Simulation summary

r2SCAN predicts that C4 Cr1 V2 Zr1 in R3m (on the lattice of ZrNb2CrC4) (remark: doubtful) has an avg. NN distance r_NN of 2.205 angstrom and an average distance from the V site to its 6 nearest neighbors of 2.195 angstrom.
r2SCAN predicts that γ-Nb4N3 in I4/mmm (+2.25% shear strain between [001] and [100]) has an avg. NN distance r_NN of 2.173 angstrom, a shortest center-to-vertex distance in the Nb coordination polyhedron of 2.154 angstrom and a longest Nb bond length in the first coordination shell of 2.234 angstrom.
r2SCAN gives SnC in R-3m (on the lattice of GeC) an avg. NN distance r_NN of 1.738 angstrom and an average distance from the Sn site to its 3 nearest neighbors of 2.017 angstrom.
PBEsol gives Cs1 Nb1 O4 Rb2 in I-42m (+4.5% shear strain between [001] and [100]) an avg. NN distance r_NN of 2.214 angstrom, a shortest center-to-vertex distance in the Cs coordination polyhedron of 3.006 angstrom and a longest Cs bond length in the first coordination shell of 3.006 angstrom.
PBEsol gives PdNi2 in P-3m1 (+1.5% biaxial strain in the (0001) plane, other dimensions held) an avg. NN distance r_NN of 2.491 angstrom, a shortest center-to-vertex distance in the Ni coordination polyhedron of 2.426 angstrom and a longest Ni bond length in the first coordination shell of 2.637 angstrom.
r2SCAN gives Chevrel-phase Mo3S4 (-2.25% uniaxial strain along [1-100], other dimensions held) an avg. NN distance r_NN of 2.409 angstrom, a shortest center-to-vertex distance in the S coordination polyhedron of 2.405 angstrom and a longest S bond length in the first coordination shell of 2.455 angstrom.
r2SCAN gives La3 Rh4 Sn4 in Immm (on the lattice of La3Rh4Ge4) an avg. NN distance r_NN of 2.668 angstrom and a mean first-shell distance at the Sn site of 2.498 angstrom.
PBEsol predicts that a 2D slab of vanadium disulfide (VS2) has an avg. NN distance r_NN of 2.331 angstrom, a vertical distance between the top and bottom atoms of 2.947 angstrom, a lattice parameter a of 3.129 angstrom and an average distance from the V site to its 6 nearest neighbors of 2.331 angstrom.
r2SCAN gives As1 Au1 C2 Zr4 in P-6m2 (on the lattice of Ti4AuC2As) an avg. NN distance r_NN of 2.313 angstrom and an average distance from the Zr site to its 3 nearest neighbors of 2.198 angstrom.
HSE06 gives Ca1 Nb2 O8 Zr1 in I-4m2 (+1.5% shear strain between [110] and [001]) an avg. NN distance r_NN of 1.897 angstrom, a shortest center-to-vertex distance in the Zr coordination polyhedron of 2.162 angstrom and a longest Zr bond length in the first coordination shell of 2.404 angstrom.
PBEsol predicts that As1 In1 S1 Te2 in Imm2 (on the lattice of InSbSTe2) has an avg. NN distance r_NN of 2.813 angstrom and an average distance from the As site to its 6 nearest neighbors of 2.901 angstrom.
PBEsol gives Co1 Fe3 Mn1 Ni1 in P4mm (on the lattice of Fe3CoPdNi) an avg. NN distance r_NN of 2.477 angstrom and an average distance from the Mn site to its 14 nearest neighbors of 2.648 angstrom.